Computed values

According to DFT (PBE), tetragonal silicon disulfide in I-42d has a lowest optical phonon at the zone centre (negative if imaginary) of 111.8 cm⁻¹.